Simulation summary

According to MACE-MPA-0 (machine-learned potential), Zn3AuPt2Y3 in P-62m (remark: without LO-TO splitting) has a highest-frequency Γ mode without LO–TO splitting of 154 cm-1.
According to optB88-vdW, SnPb4Se2Te3(010) surface in Imm2 (12.6 Å film) has a conduction band minimum below the vacuum level of 3.49 eV.
According to hybrid DFT (HSE06), scandium sesquiselenide (Sc2Se3) in C2/c has a calculated widest DOS gap near the Fermi level E_F of 1.401 eV and a calculated energy gap between occupied and unoccupied states of 1.401 eV. Measurements on Sc2Se3 (Fddd) find a band gap of 2.13 eV.
At the DFT-LDA level, InAgAuCa(110) surface in F-43m (4.9 Å film) shows an E_vac − E_F of 3.42 eV.
According to PET-OMAD-S+D3(BJ) (machine-learned potential), Al2SiSe in I-42d has a Voigt–Reuss–Hill shear modulus of 31.17 GPa, a Young's modulus (Voigt–Reuss–Hill average) of 80.56 GPa, an elastic stiffness c11 of 90.16 GPa, an elastic stiffness c12 of 53.88 GPa, an elastic stiffness c13 of 49.12 GPa and an elastic stiffness c33 of 96.61 GPa.
At the DFT (r2SCAN) level, AlZr4As(101) surface in P4/mcc (6.3 Å film) shows a mean density of states in a window of roughly ±0.2 eV centred on E_F of 0.958 states/eV per atom.
According to DFT (r2SCAN), Al2MoTi3(10-10) surface in P-3m1 (11.6 Å film) has a γ_surf of 2.42 J/m².
At the vdW-DF2 level, the (110) surface of AuSbTe in C2/c (12.6 Å film) (remark: doubtful: it includes the strain energy of another functional's geometry) shows a γ_surf of 0.20 J/m².
According to hybrid DFT (HSE06), Cu4AgPtNi2 in Pmm2 has a mean density of states in a window of roughly ±0.4 eV centred on E_F of 0.411 states/eV per atom and a mixing enthalpy with respect to Pmm2 Ni3AgCu4 and Pmm2 Pt3AgCu4 of 67.68 meV atom⁻¹.
According to DFT (r2SCAN), Nb at the Zr position (next to 6 Te) in a sheet of Zr2SeTe3 (1 in 12) has an E_vac − E_F of 4.94 eV.
At the hybrid DFT (HSE06) level, a neutral C vacancy defect (next to 6 Ta) in VTa2HfC3 in R3m (28-atom cell, from the pure elements) (remark: doubtful: it includes the strain energy of another functional's geometry) shows an E_form of 0.31 eV.
According to DFT (r2SCAN), Cu substituting for Pt in Ca3Pt6PdB2 in C2/m (1 in 18) has a ΔE_sub of 1.10 eV.
According to PET-OMat-S (machine-learned potential), Pd3NiTi2Si2Ge2 in C2 has a formation enthalpy of -0.46 eV/atom.
At the DFT (PBEsol) level, a neutral Sn vacancy defect in SnLa5Ge2 in Fmmm (32-atom cell, from the pure elements) shows an E_form of 3.34 eV.
According to DFT (r2SCAN), Zn at the Ti position in C15 Co2Ti in Fd-3m (1 in 8) has a ΔE_sub of 0.98 eV.
At the DFT (r2SCAN) level, Ga6NiCa in P4/mmm shows a unit-cell edge length a of 4.187 Å and a c-axis length of 8.052 Å.
According to r2SCAN+SOC, the (100) surface of Au2Ag3In2 in C2/m (9.6 Å film) (remark: doubtful: it includes the strain energy of another functional's geometry) has a γ_surf of 0.78 J/m².
According to DFT (r2SCAN), Cu at the Pt position in PtSrBa in F-43m (1 in 8) (remark: doubtful) has a ΔE_sub of 2.40 eV.
According to r2SCAN+SOC, Al3PtRu4Ti2(11-20) surface in R3m (8.5 Å film) (remark: doubtful: it includes the strain energy of another functional's geometry) has a γ_surf of 2.57 J/m².
According to MACE-MPA-0+D3(BJ) (machine-learned potential), a neutral Si vacancy in TiSiC2 in P-4m2 (32-atom cell, from the pure elements) has an E_form of 5.54 eV.
According to r2SCAN+SOC, neutral antisite Cu on the Al sublattice in AlCuRh2 in P4/mmm (32-atom cell, from the pure elements) (remark: doubtful: it includes the strain energy of another functional's geometry) has an E_form of 2.73 eV.
At the GAM level, neutral antisite Ga on the Pt sublattice in GaPt3O8 in R-3m (24-atom cell) shows a mean density of states in a window of roughly ±0.4 eV centred on E_F of 0.682 states/eV per atom.
According to SOGGA, neutral interstitial Li in CdTlNaTe2 in C2/m (30-atom cell, from the pure elements) (remark: doubtful) has an E_form of -0.39 eV.
According to DFT (r2SCAN), Hf2Ge in I4/mcm has a mean density of states in a window of roughly ±0.4 eV centred on E_F of 0.368 states/eV per atom.